The band of the O-H stretch of hydrogen-bonded OH bonded to Hf and Si (one mode per cell) at the reacting site before the step O-HfCl3* + H2 → O-HfHCl2* + HCl (earlier: HfCl4 binds at O-H and loses Cl as HCl) on α-cristobalite SiO2(101) surface with 4.9 single silanol groups per nm² (1.6 nm² surface cell) was studied in r2SCAN+rVV10 (remark: not checked against measurements), where its IR intensity per cell with the field normal to the surface equals 0.2 km/mol.